Simulation summary

| crystal | space group | case | method | remark | ionization potential [eV] |
|---|---|---|---|---|---|
| (1 0 1)-oriented SnSi2 surface | I4_1/amd | 4.0 Å film, hydrogen-capped | PBE | - | 4.7 |
| InSb3Se3Te3 | Pm | sheet, 2 layers | r2SCAN+rVV10 | doubtful | 5.3 |
| Ga2S2Se | Imm2 | (100) surface, 3.7 Å film | PBEsol+D3(BJ) | - | 6.1 |
| (11-20)-oriented ordered Cd0.75Zn0.25Se surface | P3m1 | 10.5 Å film | LDA | - | 5.8 |